Calculated properties

- ordered Hf₀.₅Zr₀.₅O₂ in #7, Hf-site Mn, polar orthorhombic phase, Hf and Zr in alternate (001) planes, charge -2, spin 5/2, about C1 symmetry, nucleus: Mn with 6 O at 2.09 to 2.34 Å, part of the defect and with the most spin: hybrid DFT (HSE06) integrated spin magnetization in the atom's Voronoi volume 4.668 electrons, Ns↑ − Ns↓ in the atom's PAW sphere 0.020 electrons, p-orbital spin population in the atom's PAW sphere 0.020 electrons, Nd↑ − Nd↓ in the atom's PAW sphere 4.548 electrons
- a single Ga adatom on monolayer WSe2: r2SCAN+rVV10 (remark: this method missed its lab check on barriers) Ea for hopping along the fast-diffusion direction 0.134 eV
- N outdiffusion at Mo(321) (stepped surface), the most weakly bound atom of an adsorbed layer of 5.4 N atoms/nm² (3 per cell), with the others left on the surface, from its most stable site up to 2.15 Å deep to that on the surface: RPBE on rescaled rev-vdW-DF2 geometries (remark: not checked against measurements; a whole plane shifted sideways, so it may depend on the slab's size; the highest saddle may be that of a move along the surface; the saddle leads to a state with another adatom moved; not the effective barrier, as the route passes a lower minimum that would trap the atom) energy of the saddle point relative to the starting site, without zero-point energy 0.51 eV
- 4H-SiC (P63mc) at a substitutional O doping level of 7.6×10²⁰/cm³ (1.56% of Si lattice sites), periodic array of neutral dopants, site beside 4 C (hexagonal), at the undoped r2SCAN lattice, site symmetry m, no spin-orbit coupling: DFT (r2SCAN) (remark: not checked against measurements; another form is close in energy, and other methods may prefer it) shift upon doping of the lowest component of the split minority-spin CBM -0.009 eV, spectral weight w of the lowest-lying sublevel of the minority-spin conduction-band edge 26 %, doping-induced conduction-band-edge shift ΔEc for the second-lowest split component (minority spin) 0.077 eV, 2nd-lowest Ec sublevel spectral weight (minority spin) 52 %
- initially bare 4H-SiC(112̄0) after adsorption of 3.7 S per nm², reaction H2S(g) → S(surface) + H2(g), 1.07 nm² cell: RPBE//r2SCAN+rVV10 (remark: r2SCAN+rVV10 missed its lab check on metals) mean ΔE_rxn from zero up to this coverage -1.19 eV
- diamond cubic Si in Fd-3m, Au on Si's site next to Sb on Si's site, charge 0, spin 1, about C3v symmetry, nucleus: Si with 4 Si at 2.35 to 2.37 Å, 3.83 Å from the atom with the most spin, mean of 6 alike: DD-PBE0 on HSE06 geometries (remark: the ground state is unsure; the isotropic part lacks core polarization) ²⁹Si a_iso -6.94 MHz, anisotropic ²⁹Si hyperfine constant b (A∥ = a + 2b) -2.00 MHz
- cubic diindium trioxide (In₂O₃) in #206, bixbyite-type structure, in shear on (011) along [100], other stresses relaxed: DFT (r2SCAN) strain energy at 1.4% shear strain 0.5 meV per atom, strain energy at 3.5% shear strain 3.2 meV per atom, strain energy at 7% shear strain 13.0 meV per atom, strain energy at 10.5% shear strain 29.1 meV per atom, strain energy at 14% shear strain 51.3 meV per atom, strain energy at 17.5% shear strain 79.2 meV per atom
- Ca diffusion along the coincidence interface of Rh(111) with Al-terminated α-Al2O3(0001), matched at 3:1 surface cells, rotated by 30°, Al2O3 strained by -2.2% and -2.2%: DFT (r2SCAN) (remark: this method missed its lab check; an idealized interface; the cell's two interfaces act on each other across the thin layer) relative stability of substitutional Ca (energy above the lowest-energy Ca state there) 0.12 eV, E(Ca_Rh + V_Rh pair) − E(most stable Ca state there) 0.00 eV
- perovskite BaZrO3 with 1 Zn for Zr and 1 O vacancy in 8 formula units, lowest arrangement found, stress-free, space group Cm, pseudocubic axes a ≤ b ≤ c: r2SCAN+rVV10 (remark: not checked against measurements; its symmetry isn't settled) unit cell parameter a 4.175 Å, cell length b 4.175 Å, lattice parameter c 4.193 Å, cell volume divided by the number of formula units 73.08 Å³, average M–X–M angle between connected octahedra 175.6 degrees
- amorphous In-Ga-Zn oxide (In:Ga:Zn = 4:2:3), O atom (of a hydroxyl; neighbours Zn at 2.10 Å (which has 4 O), In at 2.16 Å (6 O), In at 2.25 Å (6 O); H at 0.989 Å; 0.99 Å from the defect) at interstitial H (charge +1; as a hydroxyl; nearest metals Zn at 2.4 Å, Zn at 2.5 Å, Ga at 2.6 Å, In at 2.7 Å and In at 2.8 Å), 1 eV broadening, energy scale calibrated to ZnO's measured peak: LAK with a full core hole on r2SCAN geometries (remark: such values missed their lab check; a learned potential made the glass) onset energy of the oxygen K-edge NEXAFS spectrum at the 0.25 Mb level 533.56 eV, O K-edge absorption centroid position in the 528–548 eV window 539.45 eV, energy of the absorption maximum in the single-peaked O K-edge spectrum 538.6 eV
- AlCl₂I* → AlCl₂* + I* step on the (001) face of Al/Cu-terminated η2-CuAl, indexed with b < c < a: RPBE//rev-vdW-DF2 activation energy from the adsorbed reactant 0.34 eV, ETS − E(gas-phase reactant) -1.05 eV
- gaseous PdCp(OH), name: (cyclopentadienyl)(hydroxo)palladium: binary-encounter-Bethe (BEB) theory on G0W0 levels//ωB97X-D3(BJ) (remark: not checked against measurements; a ground state's spin is unsure) peak electron-impact TICS 20.6 Å², energy of the electron-impact ionisation cross-section maximum 78 eV
- AlN (P63mc) with O on 6.25% of the N sites (3.0×10²¹ cm⁻³), periodic array of neutral dopants, at the undoped r2SCAN lattice, no spin-orbit coupling: DFT (r2SCAN) (remark: the same calculation in HSE06 missed its lab check) calculated bandgap shift of the undoped host with the same number of added electrons and a uniform compensating background -0.036 eV
- pristine Ta(110), surface Ta atom (bonded to 10 Ta, and to 2 C of the adsorbate; 0.1 Å above the adsorbate-free surface's top heavy atom; one of 3 alike) beside the adsorbed product of the step RuCp2 → Ru(C5H5)* + C5H5*, coverage 0.81 per nm²: PBEsol ΔSCF on r2SCAN+rVV10 geometries (remark: its lab check passed, but had no case like this; the product may have lower forms) Ta 4f7/2 BE (vs. EF, one-point calibration to experiment) 22.18 eV, binding energy offset of the tantalum 4f7/2 photoemission peak from the substrate's own peak 0.61 eV
- rhombohedral barium metatitanate, Ti-site Ta: r2SCAN with HSE06 band edges (remark: a further charge may be stable; this method missed its lab check) maximum stable charge state, q_max 1 e, minimum stable charge state 0.00 e
- freestanding HfO₂ membrane with (1̄11) faces and 6 cation layers, derived from the monoclinic P21/c polymorph, with 2 H2O taken up on each face, doped with 2 La for Hf and 1 O vacancy per 44 Å² cell, dopants in the outermost cation layer: r2SCAN+rVV10 (remark: this method missed its lab check; includes a lasting rearrangement of the host) relative energy of La at this site vs. the film center (negative if more stable here) -1.213 eV per La